With ωB97M-V//ωB97X-D3(BJ), we obtain for the gas-phase dissociative electron attachment e⁻ + AlMe(nPr) → AlMe + nPr⁻ (remark: not checked against measurements) a thermochemical threshold energy at 0 K of 1.61 eV.
Calculations on the gas-phase dissociative ionization e⁻ + Si(NH2)(OMe) → Si(OMe) + NH2⁺ + 2 e⁻ with PBE0-D3(BJ)//ωB97X-D3(BJ) (remark: not checked against measurements) yield a thermochemical threshold energy at 0 K of 15.41 eV.
With B2GP-PLYP-D3(BJ)//ωB97X-D3(BJ), we obtain for the gas-phase dissociative ionization e⁻ + VEtCl3 → VEtCl2⁺ + Cl + 2 e⁻ (remark: not checked against measurements; spin-contaminated) a thermochemical threshold energy at 0 K of 11.55 eV.
Calculations on the H-loss channel forming BHF⁻ in DEA to gaseous BH2F with PBE0-D3(BJ)//ωB97X-D3(BJ) (remark: not checked against measurements) yield a thermochemical threshold energy at 0 K of 4.09 eV.
With B2GP-PLYP-D3(BJ)//ωB97X-D3(BJ), we obtain for the gas-phase dissociative ionization e⁻ + Et2S → CH3CHSCH2CH3 + H⁺ + 2 e⁻ (parent molecule: diethyl sulfide) (remark: not checked against measurements) a thermochemical threshold energy at 0 K of 17.39 eV.
Calculations on the gas-phase ion-pair formation e⁻ + nBuOH → CH3CH2CH2CH2O⁺ (rearranged) + H⁻ + e⁻ (parent molecule: 1-butanol) with ωB97M-V//ωB97X-D3(BJ) (remark: not checked against measurements) yield a thermochemical threshold energy at 0 K of 9.60 eV.
With B2GP-PLYP-D3(BJ)//ωB97X-D3(BJ), we obtain for the gas-phase dissociative electron attachment e⁻ + Ru(PhEt)(dmbd) → Ru(dmbd)⁻ + PhEt (PhEt: ethylbenzene, dmbd: 2,3-dimethylbutadiene) (remark: not checked against measurements) a thermochemical threshold energy at 0 K of 3.25 eV.
With ωB97M-V//ωB97X-D3(BJ), we obtain for the gas-phase ion-pair formation e⁻ + Nb(O)H3 → NbH3⁺ + O⁻ + e⁻ (remark: not checked against measurements; unsure, as CCSD(T) disagrees) a thermochemical threshold energy at 0 K of 14.31 eV.
With ωB97M-V//ωB97X-D3(BJ), we obtain for the gas-phase dissociative ionization e⁻ + BHMeCl → BHCl⁺ + CH3 + 2 e⁻ (remark: not checked against measurements) a thermochemical threshold energy at 0 K of 12.02 eV.
Calculations on the gas-phase dissociative electron attachment e⁻ + AlH2(OiPr) → AlH2 + OiPr⁻ with ωB97M-V//ωB97X-D3(BJ) (remark: not checked against measurements) yield a thermochemical threshold energy at 0 K of 3.32 eV.
With PBE0-D3(BJ)//ωB97X-D3(BJ), we obtain for the gas-phase ion-pair formation e⁻ + Hf(MeCp)(NMe2)3 → Hf(NMe2)3⁺ + MeCp⁻ + e⁻ (remark: not checked against measurements) a thermochemical threshold energy at 0 K of 7.85 eV.
Calculations on the gas-phase dissociative electron attachment e⁻ + IF7 → IF6 + F⁻ with CCSD(T)//ωB97X-D3(BJ) (remark: not checked against measurements) yield a thermochemical threshold energy at 0 K of -1.40 eV.
Calculations on the gas-phase dissociative electron attachment e⁻ + Nb(OEt)5 → Nb(OEt)4⁻ + OEt with ωB97M-V//ωB97X-D3(BJ) (remark: not checked against measurements; a structure keeps a stray imaginary mode) yield a thermochemical threshold energy at 0 K of 3.12 eV.
Calculations on the Cl-loss channel forming CrOCl3⁻ in DEA to gaseous CrOCl4 with PBE0-D3(BJ)//ωB97X-D3(BJ) (remark: not checked against measurements) yield a thermochemical threshold energy at 0 K of -3.66 eV.
With ωB97M-V//ωB97X-D3(BJ), we obtain for I⁺ fragment ion production via e⁻ + SiFBr2I → SiFBr2 + I⁺ + 2e⁻ in the gas phase (remark: not checked against measurements) a thermochemical threshold energy at 0 K of 13.41 eV.
Calculations on the gas-phase dissociative electron attachment e⁻ + SnMe(NH2)2 → SnMe(NH2)⁻ + NH2 with r2SCAN-D4//ωB97X-D3(BJ) (remark: not checked against measurements) yield a thermochemical threshold energy at 0 K of 1.18 eV.